DFT results

| Crystal | Case | Method | Remark | Result |
|---|---|---|---|---|
| clean (0001) facet of Ru | reaction Ru(EtCp)(dmpd) → C14H19Ru* + H* (by C-H scission; Ru(EtCp)(dmpd) = (2,4-dimethylpentadienyl)(ethylcyclopentadienyl)ruthenium), 1.01 nm² supercell, gas pressure 10 Pa | transition-state theory on optB88-vdW//r2SCAN+rVV10 | r2SCAN+rVV10 missed its lab check on sticking probabilities; a lower path may exist | base-10 logarithm of the reverse rate coefficient in s⁻¹ at 250 °C 5.3; log10 of the reactive sticking coefficient at 250 °C 0.0 |
| H/O/TiN(111) with a full O layer on the next-layer N sites and an H:O ratio of 1:3, H sitting on O | reaction O-H* + Si(nPr)(OMe)3 → O-Si(nPr)(OMe)2* + MeOH (Si(nPr)(OMe)3 = trimethoxy(propyl)silane), 0.93 nm² supercell, gas pressure 10 Pa | transition-state theory on rev-vdW-DF2//r2SCAN+rVV10 | this method missed its lab check on sticking probabilities | base-10 logarithm of the reverse rate coefficient in s⁻¹ at 250 °C -0.1; log10 of the reactive sticking coefficient at 250 °C -8.3 |
| model native oxide of Cu: Cu2O(100), bridging OH coverage 5.6 per nm² | reaction [C2H5O]* + MoCl5 → Cl* + [C2H5O]MoCl4 at a full inhibitor layer of ethanol (bound by EtOH + OH* → C2H5O* + H2O; 5.6 per nm²), less one molecule per cell,, 1.43 nm² supercell, gas pressure 10 Pa | transition-state theory on r2SCAN+rVV10 | not checked against measurements; from a constrained structure, not a true saddle; in the adsorbed product the ligand only bridges to the surface; other bonds change too; with estimated vibrations | base-10 logarithm of the reverse rate coefficient in s⁻¹ at 400 °C 9.7 |
| bare Cu(111) | reaction HfCl4 → HfCl3* + Cl* at a full inhibitor layer of 2,2,6,6-tetramethyl-3,5-heptanedione (enol) (bound by Hthd → C11H19O2* + ½ H2; 1.3 per nm²), 1.48 nm² cell, gas at 10 Pa | transition-state theory on rev-vdW-DF2//r2SCAN+rVV10 | not checked against measurements; an unconfirmed saddle; includes a rearrangement of the surface; the inhibitors move aside, over an unknown barrier; with estimated vibrations | base-10 logarithm of the reverse rate coefficient in s⁻¹ at 250 °C 9.0; log10 of the reactive sticking coefficient at 250 °C 0.0 |